DFT results

crystal	symmetry	case	theory	result	expt.
Ba1 Cu1 O3 Sr1	Imm2, #44	-	DFT-PBE	cell length a 3.714 Å; lattice constant b 4.096 Å; cell length c 12.95 Å; D_calc 5.671 g/cm³; average nearest-neighbor distance 2.184 Å; minimum first-shell distance around O 1.930 Å	-
Al1 Cu7	P2/m, #10	-	DFT-PBE	cell length a 4.446 Å; lattice constant b 2.627 Å; cell length c 8.600 Å; D_calc 7.943 g/cm³; average nearest-neighbor distance 2.574 Å; β angle of the conventional unit cell 100.9 °	-
Ti3Sn	Pm-3m	-	DFT-PBE	cell length a 4.164 Å; D_calc 6.034 g/cm³; average nearest-neighbor distance 2.944 Å	Ti3Sn (P63/mmc): density 6 g/cm³
Ni2GaBi	Pmc21	-	DFT-PBEsol	cell length a 3.699 Å; lattice constant b 6.007 Å; cell length c 5.713 Å; D_calc 10.36 g/cm³; average nearest-neighbor distance 2.448 Å; minimum first-shell distance around Bi 2.617 Å	-
Hf2 Pt1 S5 Se1	-	freestanding sheet, +1% in-plane uniaxial strain perpendicular to the shortest lattice vector	DFT-PBE	cell length a 3.642 Å; lattice constant b 18.44 Å; average nearest-neighbor distance 2.487 Å; height difference Δz between the highest and lowest atoms 3.175 Å; minimum first-shell distance around Pt 2.423 Å; maximum first-shell bond length around platinum 2.553 Å	-
Mo2 Re2 S5 Se3	Cm, #8	(100) plane strained biaxially by +2.4%	PBE+D3(BJ)	cell length a 25.00 Å; lattice constant b 3.232 Å; cell length c 5.630 Å; D_calc 7.194 g/cm³; average nearest-neighbor distance 2.429 Å; minimum first-shell distance around Se 2.510 Å	-
Sn4SiGe3	P3m1	-	DFT-PBE	cell length a 4.350 Å; cell length c 14.30 Å; D_calc 5.106 g/cm³; average nearest-neighbor distance 2.617 Å; minimum first-shell distance around Sn 2.653 Å; maximum first-shell bond length around tin 2.862 Å	-
stannite Cu2ZnSnSe4	-	(001) plane strained biaxially by +1.2%	DFT-r2SCAN	cell length a 5.759 Å; cell length c 11.25 Å; D_calc 5.582 g/cm³; average nearest-neighbor distance 2.446 Å; minimum first-shell distance around Zn 2.483 Å; maximum first-shell bond length around zinc 2.483 Å	unstrained Cu2ZnSnSe4 (stannite, I-42m): a = 5.688, c = 11.341 Å (300 K), density 5.67 g/cm³ (298 K)